Simulation summary

formula & space group & case & functional & remark & result \\
\hline
BaAlAsPO$_8$ & #156 & - & r2SCAN & - & density of states within about 0.4 eV of the Fermi level 0.528 states/eV per atom \\
Ta$_3$WTi$_2$C$_6$ & #164 & - & optB86b-vdW & - & density of states within about 0.4 eV of the Fermi level 0.335 states/eV per atom \\
VTi$_5$C$_6$ & #12 & - & BEEF-vdW & - & density of states within about 0.4 eV of the Fermi level 0.268 states/eV per atom \\
ZrTiWTe$_6$ & #149 & - & r2SCAN+rVV10 & - & density of states within about 0.4 eV of the Fermi level 0.577 states/eV per atom \\
La$_2$CuP$_2$O & #12 & - & SOGGA & - & density of states within about 0.4 eV of the Fermi level 0.148 states/eV per atom \\
W$_2$V$_2$STe$_7$ & #156 & - & v2-sregTM & - & density of states within about 0.4 eV of the Fermi level 0.381 states/eV per atom; spin polarisation near the Fermi level 4.90 %; largest spin moment on one atom 1.064 μB \\
AuCu3-type YTl$_3$ & #221 & - & PBEsol & - & density of states within about 0.4 eV of the Fermi level 0.514 states/eV per atom; highest zone-centre vibration of the computed cell 137.2 cm⁻¹ \\
Mg$_5$Ag$_6$Pb & #71 & - & HSE06 & - & density of states within about 0.4 eV of the Fermi level 0.232 states/eV per atom \\
Ru$_4$PtNi & #8 & Cm configuration, 50% heteroatomic pairs & optPBE-vdW & - & density of states within about 0.4 eV of the Fermi level 1.207 states/eV per atom \\
Sc$_2$Co$_3$Ir$_3$B$_4$ & #191 & under +3.38% shear between [1$\bar{1}$00] and [0001] & mBEEF & - & density of states within about 0.4 eV of the Fermi level 0.374 states/eV per atom; spin polarisation near the Fermi level 25.48 %; largest spin moment on one atom 0.691 μB \\
Sr$_3$Ca$_3$Sn$_{10}$ & #5 & - & r2SCAN & - & density of states within about 0.4 eV of the Fermi level 0.372 states/eV per atom \\
In5AlN4P2 & P3m1 & +1% uniaxial strain along [11-20] & PBEsol & - & density of states within about 0.4 eV of the Fermi level 0.101 states/eV per atom; energy relative to the unstrained cell 0.461 meV/atom; uniaxial stress, positive in tension 0.934 GPa \\
Mg$_5$Ir$_6$Al & #71 & - & r2SCAN+rVV10 & - & density of states within about 0.4 eV of the Fermi level 0.640 states/eV per atom \\
HgFeC$_4$N$_4$S$_4$ & #82 & - & WC & - & density of states within about 0.4 eV of the Fermi level 0.198 states/eV per atom; spin polarisation near the Fermi level -99.97 %; largest spin moment on one atom 3.291 μB \\
Y$_4$Hf$_2$As$_5$P & #8 & uniaxial [010] strain of +2.4%, laterally clamped & BEEF-vdW & - & density of states within about 0.4 eV of the Fermi level 0.297 states/eV per atom \\
Zr$_4$NiGa & #124 & - & r2SCAN+rVV10 & - & density of states within about 0.4 eV of the Fermi level 1.154 states/eV per atom \\
AlVO$_3$ & #12 & magnetic ordering: UUD & LDA & - & density of states within about 0.4 eV of the Fermi level 0.556 states/eV per atom; spin polarisation near the Fermi level 20.93 %; largest spin moment on one atom 1.198 μB; energy relative to the parallel start 53.67 meV per V atom \\
MnAl$_3$ & #136 & (001)-plane biaxial strain: -0.8% & PBEsol+SOC & - & density of states within about 0.4 eV of the Fermi level 0.403 states/eV per atom; largest spin moment on one atom 0.941 μB; largest orbital moment on one atom, in size 0.012 μB \\
Mg2In4AlZnSn4 & I222 & - & r2SCAN & doubtful & density of states within about 0.4 eV of the Fermi level 0.335 states/eV per atom \\
BaMgZnGa$_2$ & #22 & - & PBEsol & - & density of states within about 0.4 eV of the Fermi level 0.459 states/eV per atom \\
CuRuSi$_2$ & #123 & with the lattice vectors of CuRuAl$_2$ & PBEsol & - & density of states within about 0.4 eV of the Fermi level 0.436 states/eV per atom \\
NbCo2Ag & Pm-3m & - & PBEsol & - & density of states within about 0.4 eV of the Fermi level 0.802 states/eV per atom; shear modulus (Hill average) 56.25 GPa; Young's modulus (Hill average) 153.8 GPa; energy relative to the Fm-3m order -4.116 meV/atom; Poisson's ratio (Hill average) 0.367; longitudinal speed of sound in a polycrystal 5.227 km/s \\
Hf$_2$Zr$_3$Se$_4$Te$_6$ & #8 & uniaxial [100] strain of -4.5%, laterally clamped & rev-vdW-DF2 & - & density of states within about 0.4 eV of the Fermi level 0.299 states/eV per atom; energy relative to the unstrained cell 14.18 meV/atom; uniaxial stress, positive in tension -3.832 GPa \\
ZrTiAs$_2$Se$_2$ & #12 & - & MS-B86bl & - & density of states within about 0.4 eV of the Fermi level 0.215 states/eV per atom \\